alpha-Al2O3 (space group R-3c), C on Al's site next to Ga on Al's site, charge +2, C1 symmetry by HSE06 at r2SCAN's lattice => mean distance from C to 3 O neighbours (for the defect's C) 1.291 Å
rock-salt MgO, point defect C_O, charge +4, C3v symmetry by r2SCAN => mean distance from C to 3 O neighbours (for the defect's C) 1.467 Å, net spin moment 0 μB